With r2SCAN, we obtain for tetragonal HfTiAu2 (P4mm, tetragonal) a DOS at the Fermi level (SOC included) of 0.49 per eV per atom.

With r2SCAN, we obtain for cubic Rb4KHg3F12 (Im-3m, cubic) an electronic DOS at the Fermi energy of 0.29 per eV per atom.

Calculations on triclinic Na2Sb5O3(SCN)2F9 (P-1, triclinic) with r2SCAN+rVV10 yield an O 2p electron count per atom (filled states) of 5.0, a VBM-referenced center of mass of the occupied O 2p partial DOS of -3.76 eV, a N 2p electron count per atom (filled states) of 3.8, a VBM-referenced center of mass of the occupied N 2p partial DOS of -3.69 eV, a S 3p electron count per atom (filled states) of 4.2 and a VBM-referenced center of mass of the occupied S 3p partial DOS of -2.21 eV.

Calculations on In3Ga (P4/mmm) with r2SCAN yield a mean Bader effective charge QB of In of 0.04 e and a mean Bader effective charge QB of Ga of -0.12 e.